Relaxed structures from a DFT study of the gas-phase ligand exchange MoO2(acac)2 + BCl3 → MoO2(acac)Cl + BCl2OC(CH3)(CHC(CH3)(O)); acac: acetylacetonate

They can include metastable forms and fragments. Learned potentials proposed many of the starting structures.

The products' complex (1 B, 10 C, 3 Cl, 14 H, 1 Mo and 6 O atoms, singlet), relaxed in ωB97X-D3(BJ):
35
pbc="F F F"
Mo 0.771 -2.206 -1.075
C 1.88 1.457 -2.167
H 2.832 0.931 -2.297
H 1.124 0.991 -2.818
H 1.974 2.516 -2.45
C 1.395 1.384 -0.76
O 0.306 2.041 -0.516
C 2.032 0.639 0.238
H 2.954 0.103 0.025
C 1.418 0.532 1.49
C 1.926 -0.345 2.582
H 2.906 -0.771 2.338
H 1.211 -1.169 2.725
H 1.974 0.241 3.512
O 0.328 1.176 1.76
C -2.056 -1.332 2.206
H -1.655 -0.441 2.717
H -3.152 -1.276 2.231
H -1.7 -2.23 2.731
C -1.531 -1.312 0.803
O -0.34 -1.758 0.644
C -2.283 -0.746 -0.235
H -3.281 -0.369 -0.019
C -1.683 -0.406 -1.442
C -2.354 0.511 -2.417
H -2.178 0.163 -3.445
H -1.893 1.506 -2.302
H -3.429 0.601 -2.218
O -0.487 -0.768 -1.772
O 0.078 -3.528 -1.797
O 1.955 -1.63 -2.103
Cl 2.192 -3.118 0.502
B -0.1 2.316 0.894
Cl -1.913 2.471 0.972
Cl 0.78 3.825 1.46
